Simulation summary

r2SCAN ΔSCF on r2SCAN+rVV10 geometries gives an N atom (in C6H16HfN2; bonded to 2 C and Hf, and to Hf of the surface) of the adsorbed product of the step O-H* + O-Hf(NEtMe)3* → (O)2Hf(NEtMe)2* + HNEtMe (earlier: Hf(NEtMe)4 binds at O-H and loses NEtMe as HNEtMe) on hydroxylated m-HfO2(001) slab with 7.6 bridge-bonded OH per nm² of surface (at a coverage of 0.95/nm²) (remark: its lab check passed, but had no case like this; the product may have lower forms) a core-level N 1s binding energy (from the vacuum level of the adsorbate-free surface, calibrated to one measured line) of 402.83 eV.
r2SCAN ΔSCF on r2SCAN+rVV10 geometries gives a surface N atom (bonded to H and Al, and to Hf of the adsorbate; accepting an H bond from N; level with the adsorbate-free surface's top heavy atom) beside the adsorbed product of the step N-H* + Hf(NMe2)4 → N-Hf(NMe2)3* + HNMe2 on NH2/H-terminated AlN(10-10) (one NH2 on each top-layer Al, one H on each top-layer N) (at a coverage of 1.08/nm²) (remark: its lab check passed, but had no case like this; the product may have lower forms) a core-level N 1s binding energy (from the vacuum level of the adsorbate-free surface, calibrated to one measured line) of 400.11 eV, a core-level N 1s binding-energy shift (relative to the substrate's own line) of -0.76 eV, an initial-state part of the N 1s shift (relative to the substrate's own line) of -0.89 eV and a final-state (screening) part of the N 1s shift (relative to the substrate's own line) of 0.13 eV.
PBEsol ΔSCF on r2SCAN+rVV10 geometries gives an N atom (in C7H13N2Zr; bonded to 2 H and Zr; accepting an H bond from O) of the adsorbed product of the step O-Zr(C5H5)(NMe2)2* + NH3 → O-Zr(C5H5)(NH2)(NMe2)* + HNMe2 (earlier: ZrCp(NMe2)3 binds at O-H and loses NMe2 as HNMe2) on α-cristobalite SiO2 (101) with silanol number αOH = 4.9 nm⁻² (single silanols) (at a coverage of 0.61/nm²) (remark: its lab check passed, but had no case like this; the product may have lower forms) a core-level N 1s binding energy (from the vacuum level of the adsorbate-free surface, calibrated to one measured line) of 403.42 eV.
r2SCAN ΔSCF on r2SCAN+rVV10 geometries gives a surface N atom (bonded to 2 H and 2 Si; donating 2 H bonds to N; 1.4 Å below the adsorbate-free surface's top heavy atom) beside the adsorbed product of the step N-H* + WCl5 → N-WCl4* + HCl on β-Si3N4(0001) with 6.0 NH2 and 6.0 NH per nm² (coverage 0.67 per nm²) (remark: its lab check passed, but had no case like this; the product may have lower forms) a core-level N 1s binding energy (from the vacuum level of the adsorbate-free surface, calibrated to one measured line) of 403.07 eV, a core-level N 1s binding-energy shift (relative to the substrate's own line) of 2.65 eV, an initial-state part of the N 1s shift (relative to the substrate's own line) of 2.15 eV and a final-state (screening) part of the N 1s shift (relative to the substrate's own line) of 0.50 eV.
RPBE ΔSCF on r2SCAN+rVV10 geometries predicts that an N atom (bonded to 2 H, and to 2 Mo of the surface) of intact adsorbed NH2 on bare Mo(110) surface (at a coverage of 0.89/nm²) has a core-level N 1s binding energy (from the Fermi level, calibrated to one measured line) of 398.04 eV.
HSE06 ΔSCF on r2SCAN+rVV10 geometries gives an N atom (bonded to 2 C and Hf, and to Zr of the surface; one of 2 alike) of intact adsorbed HfCp(NMe2)3 on clean (-111) face of ZrO2 in the monoclinic phase (at a coverage of 0.75/nm²) (remark: its lab check passed, but had no case like this) a core-level N 1s binding energy (from the vacuum level of the adsorbate-free surface, calibrated to one measured line) of 402.87 eV.
RPBE ΔSCF on r2SCAN+rVV10 geometries gives an N atom (in C4H12N2Si; bonded to 2 C and Si) of reacted SiH2(NMe2)2 (split into C4H13N2Si (on Ru) and H (on Ru)) on bare Ru(0001) surface (at a coverage of 0.99/nm²) (remark: its lab check passed, but had no case like this; other products may be lower) a core-level N 1s binding energy (from the Fermi level, calibrated to one measured line) of 398.20 eV.
RPBE ΔSCF on r2SCAN+rVV10 geometries predicts that an N atom (bonded to O and Co, and to 2 Ru and Al of the surface) of intact adsorbed Co(CO)3(NO) on bare RuAl(110) surface (at a coverage of 1.00/nm²) (remark: its lab check passed, but had no case like this; at best metastable, as a reacted form is lower) has a core-level N 1s binding energy (from the Fermi level, calibrated to one measured line) of 399.53 eV.
HSE06 ΔSCF gives an added N atom (bonded to 1 O at 1.50 Å, 2 Al at 1.88 to 1.94 Å and 1 Zn at 2.19 Å; 2.1 Å into the amorphous Al2O3 from the interface) at an O vacancy with 2 N in place of 2 O beside it (charge +2; 1.2 Å into the amorphous Al2O3 from the interface) in a stack of amorphous Al2O3 on an amorphous InGaZn4O7 substrate (remark: atoms' shifts narrowly missed their lab check; one small model of the interface; includes a wider rearrangement of the stack) a core-level N 1s binding energy (from the valence band maximum of amorphous InGaZn4O7, calibrated to one measured line) of 396.19 eV.
r2SCAN ΔSCF on r2SCAN+rVV10 geometries predicts that an N atom (bonded to C and Ta) of gaseous (tert-butylimido)tris(dimethylamido)tantalum (Ta(NtBu)(NMe2)3) (isolated molecule) (remark: its lab check passed, but lacked some of these elements) has a core-level N 1s binding energy (from the vacuum level, calibrated to one measured line) of 401.70 eV, a core-level N 1s binding-energy shift (relative to N bonded to 3 H in gaseous NH3) of -3.82 eV, an initial-state part of the N 1s shift (relative to N bonded to 3 H in gaseous NH3) of -0.95 eV and a final-state (screening) part of the N 1s shift (relative to N bonded to 3 H in gaseous NH3) of -2.87 eV.
r2SCAN ΔSCF on r2SCAN+rVV10 geometries predicts that an N atom (bonded to 2 C and Hf) of intact adsorbed Hf(NMe2)4 on bare TiN(100) (coverage 0.86 per nm²) (remark: its lab check passed, but had no case like this; the hole is probably overscreened in this small cell; a charge-transfer final state, so the main line may lie higher) has a core-level N 1s binding energy (from the Fermi level, calibrated to one measured line) of 398.96 eV, a core-level N 1s binding-energy shift (relative to the substrate's own line) of 1.74 eV and a final-state (screening) part of the N 1s shift (relative to the substrate's own line) of 1.72 eV.
RPBE ΔSCF on r2SCAN+rVV10 geometries predicts that an N atom (bonded to 3 F, and to Rh of the surface) of intact adsorbed NF3 on bare Rh(111) (coverage 1.01 per nm²) (remark: its lab check passed, but had no case like this; at best metastable, as a reacted form is lower) has a core-level N 1s binding energy (from the Fermi level, calibrated to one measured line) of 404.40 eV.
PBEsol ΔSCF on r2SCAN+rVV10 geometries gives an N atom (bonded to 2 C and Si, and to Al of the surface) of intact adsorbed SiH(NMe2)3 on amorphous Al2O3 with 7.2 OH per nm² (coverage 0.90 per nm²) (remark: its lab check passed, but had no case like this; one small patch, and a learned potential made the glass; the surface is metastable, as it has a lower form) a core-level N 1s binding energy (from the vacuum level of the adsorbate-free surface, calibrated to one measured line) of 405.04 eV.
r2SCAN ΔSCF on r2SCAN+rVV10 geometries predicts that a surface N atom (bonded to 4 Ga; 2.6 Å below the surface's top heavy atom; one of 5 alike) of F/GaN(0001) at θ = 0.75 F per surface Ga (remark: its lab check passed, but had no case like this; the slab has an unscreened polarization field) has a core-level N 1s binding energy (from the vacuum level, calibrated to one measured line) of 403.81 eV and a final-state (screening) part of the N 1s shift (relative to the substrate's own line) of 0.20 eV.
PBEsol ΔSCF on r2SCAN geometries predicts that an N atom (bonded to 6 Ti at 2.11 to 2.23 Å; 2.2 Å into the electrode from the electrode's outer plane) in a stack of sandwich of non-crystalline ZrO2 between TiN(001) slabs (oxygen content raised by 5.2 atoms per nm²) (remark: atoms' shifts narrowly missed their lab check; one small model of the interface) has a core-level N 1s binding energy (from the Fermi level, calibrated to one measured line) of 397.17 eV, a core-level N 1s binding-energy shift (relative to the mean line inside the electrode) of -0.32 eV, an initial-state part of the N 1s shift (relative to the mean line inside the electrode) of -0.26 eV and a final-state (screening) part of the N 1s shift (relative to the mean line inside the electrode) of -0.06 eV.
PBEsol ΔSCF on r2SCAN+rVV10 geometries predicts that an N atom (bonded to H, N and C, and to W of the surface) of intact adsorbed 1,2,4-triazole on bare W(110) surface (at a coverage of 0.88/nm²) (remark: its lab check passed, but had no case like this) has a core-level N 1s binding energy (from the Fermi level, calibrated to one measured line) of 400.66 eV.